compound	system	theory	remark	result
Ge(111) surface with each topmost Ge atom bonded to one H atom	etch step (*Ge)GeF3 → *GeF + GeF2(g) (GeF2 leaving), cell area 1.25 nm²	r²SCAN+rVV10	its k-points omit Γ, so the gap may be too wide	highest occupied level of the slab relative to the vacuum level before reaction -5.56 eV; vacuum-referenced lowest unoccupied eigenvalue of the slab prior to the step -4.08 eV; E_HOMO − E_vac of the slab (after the step, any gaseous product desorbed) -4.99 eV
Si0.5Ge0.5(100)-(2×1):H (one H per dimer atom)	etch step (*Ge)(*Si)(*SiH)GeH + F2(g) → (*Si)(*SiH)GeHF + *GeF (F2 breaking the Ge-Ge back bond), Ge bound before reaction to one H (1.54 Å), two Si (2.40 and 2.46 Å) and another Ge (2.44 Å), of which the 2.44 Å bond breaks, 1.22 nm² in-plane cell	r²SCAN+rVV10	its k-points omit Γ, so the gap may be too wide; one random arrangement of the alloy	highest occupied level of the slab relative to the vacuum level before reaction -5.06 eV; vacuum-referenced lowest unoccupied eigenvalue of the slab prior to the step -3.38 eV; E_HOMO − E_vac of the slab (after the step, any gaseous product desorbed) -5.33 eV; E_LUMO − E_vac of the slab (after the step, any gaseous product desorbed) -3.52 eV